Simulation summary

Compound & Space group & System & Theory & Remark & Result \\
\hline
Mo4S3Se5 & P3m1 & N substituting for S (site 1 of 3), 1 in 9 & PBE+D3(BJ) & - & unit-cell edge length a 3.222 Å; c lattice constant 24.89 Å; avg. dopant–NN distance (3 neighbors) 2.003 Å; change in cell volume per atom -0.870 % \\
fluorite-type PtAl$_{2}$ (111) surface & Fm$\bar{3}$m, no. 225 & slab thickness = 6.8 Å & PET-OMAD-S (machine-learned potential) & - & γ$_{surf}$ 1.20 J/m^2 \\
CrCo$_{3}$O$_{8}$ & R$\bar{3}$m, no. 166 & - & PBE+D3(BJ) & - & density of states within about 0.4 eV of the Fermi energy 0.797 states/eV per atom; DOS spin polarization near E$_{F}$ -13.83 %; largest on-site spin moment 1.386 μ_B \\
AlSb (110) surface & - & slab thickness = 17.4 Å & RPBE+D3 & doubtful: it includes the strain energy of another functional's geometry & γ$_{surf}$ 0.69 J/m^2 \\
MgCdPb$_{2}$O$_{4}$ & I4mm, no. 107 & - & r2SCAN+rVV10 & - & conduction-band effective mass 0.38 m_0 \\
InAlPSb & R3m, no. 160 & neutral V$_{P}$, 28-atom supercell & r2SCAN meta-GGA & doubtful & total spin moment per cell 0.250 μ_B; largest on-site spin moment 0.023 μ_B \\
NbReSi4 & P-1 & - & DFT (PBE) & - & density of states within about 0.4 eV of the Fermi energy 0.207 states/eV per atom \\
LiHS & Pmc21 & P substituting for S (site 1 of 2), 1 in 8 & PBE0@PBE & - & theoretical energy of the lowest unoccupied state relative to the highest occupied state 2.652 eV; total spin moment per cell 1 μ_B; largest on-site spin moment 0.300 μ_B \\
ZnHgSTe & R3m, no. 160 & Sb$_{Te}$, 1/7 substitution & DFT (PBE) & - & unit-cell edge length a 4.297 Å; c lattice constant 21.09 Å; avg. dopant–NN distance (4 neighbors) 2.645 Å; change in cell volume per atom -0.098 % \\
Ge$_{3}$Si$_{3}$N$_{8}$ & R3, no. 146 & Ga$_{Si}$, 1/6 substitution & DFT (PBEsol) & - & energy of substitution 2.81 eV \\
NbPt$_{2}$Si$_{3}$ & Pmc2$_{1}$, no. 26 & Ti$_{Nb}$, 1/4 substitution & DFT (PBEsol) & - & energy of substitution 0.09 eV \\
AuIn (110) surface & P4/mmm, no. 123 & slab thickness = 13.0 Å & WC & doubtful: it includes the strain energy of another functional's geometry & γ$_{surf}$ 0.46 J/m^2 \\
MgTiAgTl & - & (110) film, slab thickness of about 10 Å & r2SCAN meta-GGA & doubtful & total DOS at the Fermi energy 0.722 states/eV per atom \\
1T-TiSe2 & P-3m1 & sheet, 3 layers & r2SCAN+D3(BJ) & - & mean nearest-neighbour (NN) spacing 2.547 Å; thickness between the outermost atoms 15.17 Å; average layer spacing d$_{avg}$ 6.060 Å \\
Hf$_{4}$CN$_{3}$ & Pm$\bar{3}$m, no. 221 & neutral C$_{N}$, 32-atom supercell & r2SCAN meta-GGA & - & density of states within about 0.4 eV of the Fermi energy 0.261 states/eV per atom \\
GaTaC$_{2}$ (11$\bar{2}$0) surface & R3m, no. 160 & slab thickness = 5.2 Å & DFT (PBE) & - & ionisation energy 3.95 eV \\